Computed values

r2SCAN gives Rh9Fe2Cr (No. 123) an intraband plasma frequency of 5.09 eV, a root-mean-square Fermi velocity of 4.05 ×10⁵ m/s, a bulk resistivity × electron mean free path of 8.55 ×10⁻¹⁶ Ω m², a lowest free-carrier plasma energy of 4.71 eV, a maximum plasma frequency of 5.27 eV and a resistivity × MFP along the best axis of 8.04 ×10⁻¹⁶ Ω m².

GW (G₀W₀@r²SCAN) predicts that InAsS3 (No. 36) has a computed bandgap of 1.57 eV.

r²SCAN+U predicts that V2SiO4 (No. 62) has an average Bader charge of V of 1.53 e, an average Bader charge of Si of 3.29 e and an average Bader charge of O of -1.59 e.

r2SCAN gives Mg6AuIn (P-6m2) a wavelength at the reflectance minimum of 580 nm and a R_min at the reflectivity dip of 76 %.

r2SCAN gives Zn2PCl (I-42d) an electron band mass of 0.22 m_e.

HSE06 predicts that Ti2SeS3 (No. 6) has a computed bandgap of 0.27 eV.

r2SCAN predicts that Ga2PdRhLa (No. 119) has an electric field gradient (EFG) V_zz at palladium nuclei of 0.95 ×10²¹ V/m², an asymmetry parameter η of the Pd EFG tensor of 0.00, a magnitude of C_Q(Pd) of 15.1 MHz, a highest-frequency Pd NQR line of 4.53 MHz, an electric field gradient (EFG) V_zz at gallium nuclei of -1.78 ×10²¹ V/m² and an asymmetry parameter η of the Ga EFG tensor of 0.02.

r²SCAN+U predicts that A-site-ordered perovskite Mn4Cu3YO12 (No. 204) has a μ_0M of 0.61 T and a DOS spin polarization at E_F of 100 %. When Mn4Cu3YO12 (Im-3) is measured, the saturation moment per atom is 0.47 μB (distorted perovskite, NaMn7O12 type, 4.2 K, magnetisation isotherms).